Simulation summary

[DFT (r2SCAN)] Mn at the fcc Cu Σ13 (320)[001] symmetric tilt boundary, Cu-site substitution, d = 3.4 Å from the GB plane, GB area per solute 0.69 nm² (remark: this method missed its lab check): segregation energy from a substitutional site in bulk Cu (negative if bound) = 0.07 eV